Simulation summary

GGA-PBEsol gives an isolated sheet of Mo$_2$Se$_2$TeS (remark: doubtful: it includes the strain energy of another functional's geometry) an E$_{mix}$ (reference: MoSeTe and MoSeS sheets of the same type) of 26.19 meV atom⁻¹.